Calculated properties

compound; space group; system; method; remark; maximum zone-center phonon frequency (no LO-TO splitting) [1/cm]
Sc3Sb2; R-3m; -; PET-OMAD-S (machine-learned potential); without LO-TO splitting; 286
rhombohedral ordered Ge0.4Sn0.6; R3m, no. 160; (0001) biaxial strain, ε = +3%; PBEsol; without LO-TO splitting; 213